the gas-phase dissociative electron attachment e⁻ + Mg(NH2)2 → Mg(NH2) + NH2⁻ by B2GP-PLYP-D3(BJ)//ωB97X-D3(BJ) (remark: not checked against measurements) -> thermodynamic energy threshold E$_{thr}$ at 0 K 2.90 eV
F⁻ + C$_{2}$F$_{5}$⁺ ion-pair channel of gas-phase C$_{2}$F$_{6}$ under electron impact, parent molecule: hexafluoroethane by ωB97M-V//ωB97X-D3(BJ) (remark: not checked against measurements) -> thermodynamic energy threshold E$_{thr}$ at 0 K 11.18 eV
the gas-phase ion-pair formation e⁻ + SnCl2(NEtMe) → SnCl2⁻ + NEtMe⁺ (rearranged) + e⁻ by r2SCAN-D4//ωB97X-D3(BJ) (remark: not checked against measurements) -> thermodynamic energy threshold E$_{thr}$ at 0 K 4.80 eV
gas-phase dissociative electron attachment e⁻ + TaCl2(OEt) → TaCl(OEt) + Cl⁻ by B2GP-PLYP-D3(BJ)//ωB97X-D3(BJ) (remark: not checked against measurements; a ground state's spin is unsure) -> thermodynamic energy threshold E$_{thr}$ at 0 K 1.26 eV
formation of the TiF$_{2}$(OH)⁺/OH⁻ ion pair in electron collisions with free TiF$_{2}$(OH)$_{2}$ molecules by ωB97M-V//ωB97X-D3(BJ) (remark: not checked against measurements) -> thermodynamic energy threshold E$_{thr}$ at 0 K 11.41 eV
gas-phase dissociative electron attachment e⁻ + SnH(OMe) → SnH + OCH3⁻ by PBE0-D3(BJ)//ωB97X-D3(BJ) (remark: not checked against measurements) -> thermodynamic energy threshold E$_{thr}$ at 0 K 1.73 eV
electron-induced fragmentation of a free B(OH$_{2}$) molecule into a singly charged boron cation, neutral H$_{2}$O and 2 outgoing electrons by CCSD(T)//ωB97X-D3(BJ) (remark: not checked against measurements; the neutral has a lower form) -> thermodynamic energy threshold E$_{thr}$ at 0 K 8.36 eV
gas-phase dissociative electron attachment e⁻ + SnH3Ph → SnH2Ph⁻ + H by B2GP-PLYP-D3(BJ)//ωB97X-D3(BJ) (remark: not checked against measurements) -> thermodynamic energy threshold E$_{thr}$ at 0 K 1.13 eV
gas-phase dissociative electron attachment e⁻ + Ru(dmbd)(CO) → Ru(dmbd)⁻ + CO, dmbd: 2,3-dimethylbutadiene by ωB97M-V//ωB97X-D3(BJ) (remark: not checked against measurements) -> thermodynamic energy threshold E$_{thr}$ at 0 K 1.82 eV
dissociative electron attachment to gas-phase AsH$_{2}$(SiH$_{3}$) yielding H⁻ and AsH(SiH$_{3}$) by PBE0-D3(BJ)//ωB97X-D3(BJ) (remark: not checked against measurements) -> thermodynamic energy threshold E$_{thr}$ at 0 K 2.43 eV
reaction Ta(SH)$_{3}$(g) + e⁻ → Ta(SH)$_{2}$⁺(g, rearranged) + SH(g) + 2e⁻ by PBE0-D3(BJ)//ωB97X-D3(BJ) (remark: not checked against measurements; a ground state's spin is unsure; the neutral has a lower form) -> thermodynamic energy threshold E$_{thr}$ at 0 K 10.05 eV
the gas-phase ion-pair formation e⁻ + Co(CO)2(NO) → Co(CO)(NO)⁻ + CO⁺ + e⁻ by B2GP-PLYP-D3(BJ)//ωB97X-D3(BJ) (remark: not checked against measurements) -> thermodynamic energy threshold E$_{thr}$ at 0 K 14.12 eV
process e⁻ + CuCl(PH$_{3}$) → CuCl⁻ + PH$_{3}$ (DEA, gas phase) by ωB97M-V//ωB97X-D3(BJ) (remark: not checked against measurements) -> thermodynamic energy threshold E$_{thr}$ at 0 K 0.36 eV
formation of the Co(O$_{2}$CH)⁺/O$_{2}$CH⁻ ion pair in electron collisions with free Co(O$_{2}$CH)$_{2}$ molecules by ωB97M-V//ωB97X-D3(BJ) (remark: not checked against measurements) -> thermodynamic energy threshold E$_{thr}$ at 0 K 9.01 eV
gas-phase dissociative ionization e⁻ + Ni(CO)2(SMe2) → Ni(CO)2⁺ + Me2S + 2 e⁻ by r2SCAN-D4//ωB97X-D3(BJ) (remark: not checked against measurements; the double hybrid and the other functionals disagree) -> thermodynamic energy threshold E$_{thr}$ at 0 K 9.67 eV
the gas-phase dissociative electron attachment e⁻ + WI6 → WI5 + I⁻ by r2SCAN-D4//ωB97X-D3(BJ) (remark: not checked against measurements; the neutral has a lower form) -> thermodynamic energy threshold E$_{thr}$ at 0 K -2.06 eV
the gas-phase dissociative electron attachment e⁻ + ZnH(tBu) → ZnH⁻ + tBu by r2SCAN-D4//ωB97X-D3(BJ) (remark: not checked against measurements) -> thermodynamic energy threshold E$_{thr}$ at 0 K 1.52 eV
the gas-phase dissociative ionization e⁻ + TiCl(NH2)3 → TiCl(NH2)2⁺ + NH2 + 2 e⁻ by ωB97M-V//ωB97X-D3(BJ) (remark: not checked against measurements) -> thermodynamic energy threshold E$_{thr}$ at 0 K 10.79 eV
dissociative electron capture by gaseous FeO$_{2}$ to give FeO⁻ and atomic oxygen by ωB97M-V//ωB97X-D3(BJ) (remark: not checked against measurements; unsure, as CCSD(T) disagrees; a ground state's spin is unsure; spin-contaminated) -> thermodynamic energy threshold E$_{thr}$ at 0 K 2.03 eV
the gas-phase dissociative ionization e⁻ + ReO2(NMe2) → ReO(NMe2)⁺ + O + 2 e⁻ by r2SCAN-D4//ωB97X-D3(BJ) (remark: not checked against measurements) -> thermodynamic energy threshold E$_{thr}$ at 0 K 14.65 eV
dissociative electron capture by gaseous RuClBr$_{2}$ to give RuClBr⁻ and atomic bromine by PBE0-D3(BJ)//ωB97X-D3(BJ) (remark: not checked against measurements) -> thermodynamic energy threshold E$_{thr}$ at 0 K -0.52 eV
gas-phase dissociative electron attachment e⁻ + n-C4H10 → C2H5⁻ + C2H5, parent molecule: butane by B2GP-PLYP-D3(BJ)//ωB97X-D3(BJ) (remark: not checked against measurements) -> thermodynamic energy threshold E$_{thr}$ at 0 K 3.92 eV
gas-phase dissociative electron attachment e⁻ + AlCl2(NMe3) → AlCl(NMe3) + Cl⁻ by CCSD(T)//ωB97X-D3(BJ) (remark: not checked against measurements) -> thermodynamic energy threshold E$_{thr}$ at 0 K 0.25 eV
the gas-phase dissociative ionization e⁻ + YCl3(C2H4) → YCl2(C2H4)⁺ + Cl + 2 e⁻ by PBE0-D3(BJ)//ωB97X-D3(BJ) (remark: not checked against measurements) -> thermodynamic energy threshold E$_{thr}$ at 0 K 11.31 eV